First-principles data

AsMe3 adsorbed on α-cristobalite SiO2(101) with 4.9 single silanols per nm², not dissociated, surface concentration 0.61E14 cm-2 by r2SCAN+rVV10 (remark: this method missed its lab check) → E_ad (negative values indicate attraction to the surface) -0.57 eV
adsorption structure of TiCl₄ on bare, non-hydroxylated m-HfO₂(1̄11), not dissociated, surface concentration 0.76E14 cm-2 by RPA@PBEsol//r2SCAN+rVV10 (remark: not checked against measurements) → E_ad (negative values indicate attraction to the surface) -2.87 eV
AlMe2Cl adsorbed on Si(100)-(2×1), with one H on each dimer atom, coverage 0.85 per nm², intact by RPA@PBEsol//r2SCAN+rVV10 (remark: not checked against measurements; counts from the monomer, though the vapour can be largely dimers) → E_ad (negative values indicate attraction to the surface) -0.46 eV
SiH₂Cl₂ on Ru(0001) with every fcc hollow filled by H, not dissociated, surface concentration 0.99E14 cm-2 by vdW-DF2 (remark: not checked against measurements) → E_ad (negative values indicate attraction to the surface) -0.32 eV
1-dimethylamino-2-propanol adsorbed on hydroxylated α-Al2O3(0001), with 15.3 bridging OH per nm², not dissociated, surface concentration 0.73E14 cm-2 by RPBE-D3//r2SCAN+rVV10 (remark: not checked against measurements) → E_ad (negative values indicate attraction to the surface) -0.97 eV